DFT results

Calculations on TeSe$_{11}$ in No. 5 with PBE+D3(BJ) yield a minimum distance from Se to its nearest neighbors of 2.438 Å and a maximum first-shell bond length around selenium of 2.630 Å.
Calculations on La$_{4}$O$_{4}$SSe in No. 10 with PBEsol yield a minimum distance from Se to its nearest neighbors of 3.060 Å and a maximum first-shell bond length around selenium of 3.076 Å.
With PBE+D3(BJ), we obtain for InGaSSe in No. 6 a minimum distance from Se to its nearest neighbors of 2.488 Å and a maximum first-shell bond length around selenium of 2.622 Å.
Calculations on Sn2Sb2Se5 in Cm with PBEsol yield a minimum distance from Se to its nearest neighbors of 2.735 Å and a maximum first-shell bond length around selenium of 3.109 Å.